compound & symmetry & functional & remark & ΔE_mix vs. Cc Cd3SSe2 and Cc Hg3SSe2 [meV per atom] \\
\hline
Cd5HgS2Se4 & No. 1 & HSE06 & doubtful: it includes the strain energy of another functional's geometry & 2.990 \\